Computed values

Task: estimate the rev-vdW-DF2 result for the band of the Hf-O stretch of O bonded to Hf and La (mixed with the motion of the slab's own bonds; one mode per cell) at the reacting site after the step La-O-H* + Hf(NMe2)4 → La-O-Hf(NMe2)3* + HNMe2 (earlier: LaCp3 binds at O-H and loses Cp as CpH, then H2O replaces the grafted group's Cp with OH, releasing CpH (twice)) on (101)-oriented alpha-cristobalite SiO2 with 4.9 Q3 Si-OH surface sites per nm² (1.6 nm² cell) (remark: such values missed their lab check in r2SCAN+rVV10; other bonds also changed, which the equation doesn't show; the product may have lower forms; less sure, as it couples to atoms that were held).
Answer: harmonic wavenumber 712 cm-1